DFT results

| crystal | functional | result |
|---|---|---|
| TiBr/γ-TiAl(110) (Al-terminated) | rev-vdW-DF2 | minimum Ti-Ti bond length between adsorbate and surface 2.50 Å; shortest adsorbate-to-substrate Ti–Al bond distance 2.76 Å; shortest adsorbate-to-substrate Br–Al bond distance 2.75 Å; d(Ti–Br) in the adsorbate 2.50 Å |
| Ti(CH2)(CH3)Cp2 adsorbed on Si/Ti-terminated C54-TiSi2(131) (axes a < b < c) | rev-vdW-DF2 | minimum Ti-Ti bond length between adsorbate and surface 3.32 Å; shortest adsorbate-to-substrate C–Si bond distance 1.90 Å; shortest adsorbate-to-substrate C–Ti bond distance 2.32 Å; shortest adsorbate-to-substrate H–Ti bond distance 1.97 Å; longest Ti-C bond length in the adsorbate 2.44 Å; d(Ti–H) in the adsorbate 2.06 Å |
| Ti(CH3CH(CH3)O)2 on Al-terminated Al3Ti(110) | rev-vdW-DF2 | minimum Ti-Ti bond length between adsorbate and surface 2.61 Å; shortest adsorbate-to-substrate Ti–Al bond distance 2.83 Å; shortest adsorbate-to-substrate O–Al bond distance 1.93 Å; carbon–carbon bond length in the adsorbate 1.52 Å; d(Ti–O) in the adsorbate 1.97 Å; d(C–O) in the adsorbate 1.45 Å |